First-principles data

formula	space group	case	method	result
Al7P4As3	Cm, #8	-	PET-OMAD-S (machine-learned potential)	G_Hill 39.37 GPa; modulus of elasticity (Hill average) 100.8 GPa
InAg7O4	C2/m, #12	-	MACE-MPA-0 (machine-learned potential)	G_Hill 1.57 GPa; modulus of elasticity (Hill average) 4.65 GPa; ν (Hill average) 0.481; longitudinal sound velocity vl (polycrystalline) 2.528 km s⁻¹; polycrystalline transverse sound velocity 0.481 km s⁻¹; ΘD (elastic) 61.32 K
CoNiGeSi	Pm, #6	-	PET-OMat-S (machine-learned potential)	G_Hill 66.00 GPa; modulus of elasticity (Hill average) 174.1 GPa; ν (Hill average) 0.319; longitudinal sound velocity vl (polycrystalline) 5.899 km s⁻¹; polycrystalline transverse sound velocity 3.041 km s⁻¹; ΘD (elastic) 434.5 K
MgAuSn	F-43m	on the lattice of MgCuSn	PET-OMat-S (machine-learned potential)	G_Hill 2.66 GPa; modulus of elasticity (Hill average) 7.92 GPa; C11 128.1 GPa; C12 110.2 GPa; C44 0.80 GPa; ν (Hill average) 0.489
Mg4S2TeSe	P-4m2	-	PET-OMat-S (machine-learned potential)	G_Hill 14.31 GPa; modulus of elasticity (Hill average) 38.85 GPa; C11 70.22 GPa; C12 26.74 GPa; C13 40.31 GPa; C33 53.36 GPa
ordered Al0.5Ga0.5N	P4/mmm, #123	-	r²SCAN	G_Hill 193.3 GPa; modulus of elasticity (Hill average) 465.1 GPa; C11 580.4 GPa; C12 18.17 GPa; C13 186.2 GPa
BaAl2HfO6	P4/mmm	-	MACE-MPA-0 (machine-learned potential)	G_Hill 89.82 GPa; modulus of elasticity (Hill average) 231.0 GPa; C11 274.1 GPa; C12 174.2 GPa; C13 106.6 GPa; C33 298.3 GPa
ordered Mg0.5Zn0.5O	R-3m, #166	-	LDA	G_Hill 105.8 GPa; modulus of elasticity (Hill average) 268.1 GPa; energy difference ΔE with respect to the Pmn21 phase -73.96 meV/atom
SrTi3O6	P4/mmm	-	MACE-MPA-0 (machine-learned potential)	G_Hill 26.80 GPa; modulus of elasticity (Hill average) 76.56 GPa; C11 292.9 GPa; C12 147.7 GPa; C13 105.5 GPa; C33 303.6 GPa
Ag2CoMnO4	I-4m2	-	PET-OMat-S (machine-learned potential)	G_Hill 32.42 GPa; modulus of elasticity (Hill average) 89.82 GPa; C11 182.4 GPa; C12 140.4 GPa; C13 90.94 GPa; C33 175.1 GPa
Ti2NbN3	P-3m1, #164	-	PET-OMat-S (machine-learned potential)	G_Hill 130.9 GPa; modulus of elasticity (Hill average) 338.3 GPa; C11 433.4 GPa; C12 161.4 GPa; C13 211.5 GPa; C33 399.6 GPa
beryllium selenate	I-4, #82	-	LAK	G_Hill 29.21 GPa; modulus of elasticity (Hill average) 68.91 GPa; C11 75.47 GPa; C12 -9.34 GPa; C13 33.13 GPa